DFT results

With DFT-r2SCAN, we obtain for CaReO3 (C2/m) (no spin) a cell volume per atom of 14 Å³/atom.
Calculations on CaMn2Fe14O24 (C2/m, no. 12) with r2SCAN+U yield an energy of the FM state above the lowest magnetic order (collinear or noncollinear) of 182 meV per magnetic atom.
With DFT-r2SCAN, we obtain for Mn5Rh4Pt (R-3m, no. 166) a cell volume per atom of 14 Å³/atom.
Calculations on Zn3MoO6 (Pna2_1, no. 33) with r2SCAN+rVV10 yield a magnetic moment per atom of 0.0 μB per atom.
With DFT-r2SCAN, we obtain for Ca3TiO5 (Pnma, no. 62) a density of 3.09 g/cm³, a decomposition energy (negative if stable) of 36 meV/atom and an E_coh of 6.11 eV per atom.
With r2SCAN+rVV10, we obtain for Mg2CoSe3 (P4/nmm, no. 129) a density of 4.77 g/cm³, a decomposition energy (negative if stable) of 73 meV/atom, an E_coh of 3.80 eV per atom and a density of states at the Fermi level of 0.29 per eV per atom.
With DFT-r2SCAN, we obtain for Fe2RuGe7(1 1 0) (I4/mmm, no. 139) a surface energy γ of 1.1 J/m^2.
Calculations on CaMgCoSnS4 (Pm, no. 6) with DFT-r2SCAN yield a decomposition energy (negative if stable) of 57 meV/atom and an E_coh of 4.18 eV per atom.
With DFT-r2SCAN, we obtain for Fe3Ni3P2 (C2, no. 5) a cell volume per atom of 11 Å³/atom.
Calculations on Fe3Ga2 (I4/mmm, no. 139) with DFT-r2SCAN yield a maximum magnetic moment on an individual atom of 2.73 μB, a saturation magnetisation μ_0M_s of 1.38 T, an abs((N_↑ − N_↓)/(N_↑ + N_↓)) at E_F of 45 % and a FM stabilisation energy against the most favourable competing order of 18 meV per magnetic atom.
With r2SCAN+rVV10, we obtain for Fe2NbIn (P3m1) a cell volume per atom of 17 Å³/atom.
With r2SCAN+U, we obtain for MnAlF7 (C2, no. 5) a modulus of rigidity of 45 GPa and a Young's modulus E of 106 GPa.
Calculations on Ni4Pd5Au3 (P4/mmm, no. 123) with DFT-r2SCAN yield a density of 13.27 g/cm³, a decomposition energy (negative if stable) of 34 meV/atom, an E_coh of 4.14 eV per atom and a density of states at the Fermi level of 0.56 per eV per atom.
With DFT-r2SCAN, we obtain for MnBe (Pm-3m, no. 221) a compression modulus of 147 GPa.
Calculations on TiRu3B2 (P63/mcm) with DFT-r2SCAN yield a density of 8.55 g/cm³, a decomposition energy (negative if stable) of 222 meV/atom, an E_coh of 6.33 eV per atom and a density of states at the Fermi level of 0.65 per eV per atom.
With r2SCAN+rVV10, we obtain for Bi2Sb3P3 (P-1) a density of 6.52 g/cm³, a decomposition energy (negative if stable) of 31 meV/atom, an E_coh of 2.99 eV per atom and a density of states at the Fermi level of 0.08 per eV per atom.
Calculations on Ag3NiNbO5 (P-1, no. 2) with r2SCAN+U yield a cell volume per atom of 14 Å³/atom.
With GW (G0W0@HSE06), we obtain for Cs10MoAs14O3SI2 (P1, no. 1) (start: HSE06) a computed bandgap energy of 2.4 eV.
With r2SCAN+rVV10, we obtain for BiRuF7 (P2_1/c, no. 14) (remark: the magnetic order is undecided) a maximum magnetic moment on an individual atom of 1.14 μB, a saturation magnetisation μ_0M_s of 0.00 T and a FM stabilisation energy against the most favourable competing order of 0.0 meV per magnetic atom.
With G0W0@r2SCAN, we obtain for K5TiVOF12 (Cm, no. 8) a G0W0-corrected r2SCAN minimum direct band gap of 6.08 eV and a ΔE_g (direct minus fundamental, G0W0 from r²SCAN) of 0.02 eV.
With DFT-r2SCAN, we obtain for NiPd5Hg4 (P4/mmm, no. 123) (remark: the magnetic order is undecided) a magnetic moment per atom of 0.1 μB per atom.
With DFT-r2SCAN, we obtain for Fe2Ga3Al5 (Cm, no. 8) a magnetic moment per atom of 0.0 μB per atom.
Calculations on RhGa3P2 (C2/m, no. 12) with r2SCAN+rVV10 yield a ΔE_f of -0.5 eV per atom.
With DFT-r2SCAN, we obtain for MgBe4CN2 (R-3m, no. 166) a density of 2.86 g/cm³, a decomposition energy (negative if stable) of 13 meV/atom and an E_coh of 5.12 eV per atom.